one-shot HSE06 on r2SCAN+rVV10 orbitals and geometries run on free-standing (101) slab of tetragonal (P42/nmc) HfO2 with 6 cation layers, indexed on a 3.6 × 3.6 × 5.2 Å cell, with 2 H2O taken up on each face, doped with 2 La for Hf and 1 O vacancy per 45 Å² cell, dopants in the second cation layer at the face with the lower vacuum level before doping (remark: the same calculation in r2SCAN+rVV10 missed its lab check; the doped film is only metastable with the dopants in the middle) finished: La segregation energy with respect to the middle of the slab (negative values favour segregation) = -0.121 eV per La
LDA on r2SCAN+rVV10 geometries run on a free-standing (001) film of 6 cation layers cut from monoclinic (P21/c) Hf0.5Zr0.5O2, Hf and Zr in alternate planes, 2×1 cell, bare, doped with 1 La for Hf and 1 interstitial H per 53 Å² cell, dopants in the second cation layer at the face with the lower vacuum level before doping (remark: the same calculation in r2SCAN+rVV10 missed its lab check; includes a move of the H to the surface) finished: La segregation energy with respect to the middle of the slab (negative values favour segregation) = -0.212 eV per La